Calculated properties

crystal; symmetry; theory; computed least direct gap [eV]
monoclinic GeAs2Te4; C2/m, No. 12; HSE06; 0.57